DFT results

Formula & System & Method & Remark & Result \\
\hline
cobalt at the Σ5 (210)[001] symmetric tilt grain boundary in fcc rhodium & one solute per 0.81 nm² of boundary area & r2SCAN & only its sign was checked against measurements; the host has moments that may be an artifact & Rice-Wang change in work of separation per solute atom, solute left in its as-cleaved position (negative if embrittling) 0.19 eV; W_sep(segregated) − W_sep(clean), as-cleaved solute position 0.04 J/m^2 \\
h-BN-like ZnO with 4.17% Be substitution on the cation sublattice, layers constrained to be planar & cell and ions relaxed to zero stress, single Zn46Be2O48 SQS cell & PBEsol & not checked against measurements & ΔE vs. wurtzite (B4) 139.2 meV per formula unit \\
Ga2O3 with an amorphous structure & Ga atom (bonded to 5 O; 3.54 Å from the defect) at an O vacancy holding two H (charge 0; as two H on metals; the missing O was bonded to 3 Ga; nearest metals Ga at 1.7 Å, Ga at 1.9 Å, Ga at 2.1 Å, Ga at 2.9 Å and Ga at 3.2 Å) & r2SCAN & not checked against measurements; a learned potential made the glass; with the core hole its sign may differ & Ga 1s XPS binding energy shift (initial-state approximation) referenced to the mean of all Ga sites in the defect-free film 0.20 eV; Ga 1s binding energy shift without final-state effects, relative to the same atom in the absence of the defect 0.06 eV \\
aqueous conversion of [Y(C2O4)(H2O)7]⁺ (tricapped trigonal prismatic, singlet, ligand bound by 2 carboxyl O) to [Y(C2O4)(H2O)5]⁺ (capped trigonal prismatic, singlet, ligand bound by 2 carboxyl O) & balanced by liquid water; ligand, in any protonation state: oxalate & PBE0-D3(BJ)/SMD//B3LYP-D4 with no outer waters & not checked against measurements & ΔG⦵ at 25 °C -24.0 kJ/mol \\
dissociation of adsorbed CHOH into adsorbed CH and OH on the Si-terminated NbSi2(10-12) surface & - & harmonic transition-state theory on optB88-vdW//rev-vdW-DF2 & the same calculation in rev-vdW-DF2 missed its lab check on barriers; the surface itself rearranges & lg(k_fwd/s⁻¹) at 200 °C 7.5; lg(k_fwd/s⁻¹) at 300 °C 8.5; lg(k_fwd/s⁻¹) at 400 °C 9.3 \\
gas-phase dissociation MoCp(NH2) → Mo(NH2) + Cp & - & ωB97M-V//ωB97X-D3(BJ) & not checked against measurements; a structure keeps a stray imaginary mode & BDE at 0 K 3.86 eV \\
adsorbed Mo(C6H6)2 on Mo(110) with preadsorbed C6H6 at 1.7 per nm² & surface cell area 1.75 nm² & rev-vdW-DF2 & - & Bader net charge Q_ads -0.83 e; adsorption-induced work function change -0.15 eV; highest-frequency harmonic mode of the adsorbate 3089 cm^-1 \\
Ga at the coincidence interface of Cu(111) with Ru(0001) & one solute atom per 0.72 nm², matched at 13:12 surface cells, rotated by 16.1°, Ru strained by -2.7% and -2.7% & r2SCAN & not checked against measurements; an idealized interface, with no sites tried inside the Ru & ΔE_seg for the most stable segregation site, bulk Cu substitutional reference (negative = attractive) -0.31 eV \\